Simulation summary

formula	symmetry	method	remark	result
Mn<sub>2</sub>CoB	C2/m, monoclinic	r2SCAN meta-GGA	-	highest magnetic moment on any atom 3.02 μB; magnetic polarization J 0.00 T; spin polarization ratio at the Fermi energy (absolute value) 0.00 %; FM stabilisation energy against the most favourable competing order -71 meV per magnetic atom
LiV<sub>2</sub>F<sub>6</sub>	P321, trigonal	r2SCAN+U	-	highest magnetic moment on any atom 2.17 μB; magnetic polarization J 0.58 T; FM stabilisation energy against the most favourable competing order 11 meV per magnetic atom
La<sub>2</sub>TbTiO<sub>6</sub>	P2<sub>1</sub>/c, monoclinic	r2SCAN+U	4f moments left out	highest magnetic moment on any atom 0.66 μB; magnetic polarization J 0.00 T; FM stabilisation energy against the most favourable competing order -7 meV per magnetic atom
BaU<sub>2</sub>O<sub>6</sub>	Pnma, orthorhombic	r2SCAN+U	-	highest magnetic moment on any atom 0.91 μB; magnetic polarization J 0.00 T; FM stabilisation energy against the most favourable competing order -7 meV per magnetic atom
Sr<sub>3</sub>NiO<sub>5</sub>	C2/m, monoclinic	r2SCAN+U	the magnetic order is undecided	highest magnetic moment on any atom 0.34 μB; magnetic polarization J 0.00 T; FM stabilisation energy against the most favourable competing order 0.0 meV per magnetic atom
Li3NiPd12B2	Cm	r2SCAN meta-GGA	-	highest magnetic moment on any atom 1.27 μB; magnetic polarization J 0.07 T; spin polarization ratio at the Fermi energy (absolute value) 25 %; FM stabilisation energy against the most favourable competing order 14 meV per magnetic atom
RhVS<sub>3</sub>	P3m1, trigonal	r2SCAN+rVV10	-	highest magnetic moment on any atom 1.09 μB; magnetic polarization J 0.00 T; spin polarization ratio at the Fermi energy (absolute value) 0.00 %; FM stabilisation energy against the most favourable competing order -72 meV per magnetic atom
MnFeGe<sub>2</sub>	P6/mmm, hexagonal	r2SCAN meta-GGA	-	highest magnetic moment on any atom 2.36 μB; magnetic polarization J 0.01 T; spin polarization ratio at the Fermi energy (absolute value) 13 %; FM stabilisation energy against the most favourable competing order -12 meV per magnetic atom
CuMgNiCoSe<sub>4</sub>	I-4, tetragonal	r2SCAN+rVV10	-	highest magnetic moment on any atom 2.07 μB; magnetic polarization J 0.00 T; spin polarization ratio at the Fermi energy (absolute value) 31 %; FM stabilisation energy against the most favourable competing order -110 meV per magnetic atom
V<sub>4</sub>InSn<sub>7</sub>	Amm2, orthorhombic	r2SCAN meta-GGA	-	highest magnetic moment on any atom 2.04 μB; magnetic polarization J 0.00 T; spin polarization ratio at the Fermi energy (absolute value) 0.00 %; FM stabilisation energy against the most favourable competing order -246.1 meV per magnetic atom
LaYCo<sub>2</sub>Ni<sub>6</sub>B<sub>2</sub>	P6/mmm, hexagonal	r2SCAN meta-GGA	-	highest magnetic moment on any atom 1.75 μB; magnetic polarization J 0.00 T; spin polarization ratio at the Fermi energy (absolute value) 0.00 %; FM stabilisation energy against the most favourable competing order -23 meV per magnetic atom
Hf<sub>2</sub>Ti<sub>3</sub>Co<sub>2</sub>Pd<sub>13</sub>	P4/mmm, tetragonal	r2SCAN meta-GGA	the magnetic order is undecided	highest magnetic moment on any atom 1.08 μB; spin polarization ratio at the Fermi energy (absolute value) 64 %; FM stabilisation energy against the most favourable competing order 0.0 meV per magnetic atom
CaFe<sub>2</sub>ScN<sub>3</sub>	P-4m2, tetragonal	r2SCAN meta-GGA	-	highest magnetic moment on any atom 2.68 μB; magnetic polarization J 0.00 T; FM stabilisation energy against the most favourable competing order -451 meV per magnetic atom
Ba<sub>6</sub>Ni<sub>3</sub>O<sub>11</sub>	Immm, orthorhombic	r2SCAN meta-GGA	the magnetic order is undecided	highest magnetic moment on any atom 0.82 μB; magnetic polarization J 0.10 T; spin polarization ratio at the Fermi energy (absolute value) 80 %; FM stabilisation energy against the most favourable competing order 0.0 meV per magnetic atom
Mn4Rh5C	P42/m	r2SCAN meta-GGA	-	highest magnetic moment on any atom 4.05 μB; magnetic polarization J 0.17 T; spin polarization ratio at the Fermi energy (absolute value) 3 %; FM stabilisation energy against the most favourable competing order -14 meV per magnetic atom
Co12Rh3Pt	Im-3m	r2SCAN meta-GGA	-	highest magnetic moment on any atom 2.12 μB; magnetic polarization J 1.64 T; spin polarization ratio at the Fermi energy (absolute value) 59 %; FM stabilisation energy against the most favourable competing order 186 meV per magnetic atom
Mo<sub>3</sub>O<sub>5</sub>	P-1, triclinic	HSE06 hybrid DFT	-	highest magnetic moment on any atom 0.78 μB; magnetic polarization J 0.00 T
NiFe2SiO6	P21/c	r2SCAN+U	the magnetic order is undecided	highest magnetic moment on any atom 3.82 μB; magnetic polarization J 0.21 T; FM stabilisation energy against the most favourable competing order -175 meV per magnetic atom
Y<sub>2</sub>Mn<sub>2</sub>O<sub>5</sub>	P-4m2, tetragonal	r2SCAN+U	-	highest magnetic moment on any atom 4.02 μB; magnetic polarization J 0.00 T; FM stabilisation energy against the most favourable competing order -90 meV per magnetic atom
Mg3RuO5	P-1	r2SCAN meta-GGA	-	highest magnetic moment on any atom 1.13 μB; magnetic polarization J 0.00 T; FM stabilisation energy against the most favourable competing order -5 meV per magnetic atom
Bi<sub>3</sub>NiO<sub>6</sub>	P1, triclinic	r2SCAN+U+rVV10	the magnetic order is undecided	highest magnetic moment on any atom 1.69 μB; magnetic polarization J 0.05 T; FM stabilisation energy against the most favourable competing order -1 meV per magnetic atom
Fe<sub>4</sub>Rh<sub>3</sub>Pd	P4/mmm, tetragonal	r2SCAN meta-GGA	-	highest magnetic moment on any atom 3.41 μB; spin polarization ratio at the Fermi energy (absolute value) 83 %; FM stabilisation energy against the most favourable competing order 21 meV per magnetic atom
Sm<sub>2</sub>ZrCo<sub>2</sub>Si<sub>3</sub>	Cmcm, orthorhombic	DFT (PBEsol)	4f moments left out	highest magnetic moment on any atom 0.28 μB; magnetic polarization J 0.08 T; spin polarization ratio at the Fermi energy (absolute value) 6 %; FM stabilisation energy against the most favourable competing order 4 meV per magnetic atom
Mn<sub>2</sub>TiSi	P4/mmm, tetragonal	OFR2	-	highest magnetic moment on any atom 1.18 μB; magnetic polarization J 0.48 T; spin polarization ratio at the Fermi energy (absolute value) 92 %; FM stabilisation energy against the most favourable competing order 58 meV per magnetic atom
Mn9Si7N16	P-4	r2SCAN meta-GGA	-	highest magnetic moment on any atom 3.77 μB; magnetic polarization J 0.10 T; spin polarization ratio at the Fermi energy (absolute value) 100 %; FM stabilisation energy against the most favourable competing order -346 meV per magnetic atom
V<sub>3</sub>PdAu<sub>2</sub>	C2/m, monoclinic	r2SCAN meta-GGA	-	highest magnetic moment on any atom 1.59 μB; magnetic polarization J 0.00 T; spin polarization ratio at the Fermi energy (absolute value) 0.00 %
Mn2NF	P-3m1	r2SCAN meta-GGA	-	highest magnetic moment on any atom 4.26 μB; magnetic polarization J 0.08 T; spin polarization ratio at the Fermi energy (absolute value) 33 %; FM stabilisation energy against the most favourable competing order -110 meV per magnetic atom
TaWMn<sub>4</sub>AlSn	R3m, rhombohedral	r2SCAN meta-GGA	-	highest magnetic moment on any atom 3.37 μB; magnetic polarization J 1.01 T; spin polarization ratio at the Fermi energy (absolute value) 7 %; FM stabilisation energy against the most favourable competing order 139 meV per magnetic atom
Ca<sub>2</sub>RhGeO<sub>6</sub>	P2<sub>1</sub>/c, monoclinic	r2SCAN meta-GGA	-	highest magnetic moment on any atom 0.43 μB; magnetic polarization J 0.00 T; FM stabilisation energy against the most favourable competing order -13.7 meV per magnetic atom
CrGa<sub>4</sub>Ge	P4/mmm, tetragonal	r2SCAN meta-GGA	-	highest magnetic moment on any atom 2.40 μB; magnetic polarization J 0.00 T; spin polarization ratio at the Fermi energy (absolute value) 0.00 %; FM stabilisation energy against the most favourable competing order -109 meV per magnetic atom
Ti<sub>5</sub>VNi<sub>4</sub>	P4/m, tetragonal	r2SCAN meta-GGA	-	highest magnetic moment on any atom 1.69 μB; magnetic polarization J 0.06 T; spin polarization ratio at the Fermi energy (absolute value) 15 %; FM stabilisation energy against the most favourable competing order 35 meV per magnetic atom
FeO2	I-42d	r2SCAN meta-GGA	-	highest magnetic moment on any atom 2.62 μB; magnetic polarization J 0.00 T; FM stabilisation energy against the most favourable competing order -259 meV per magnetic atom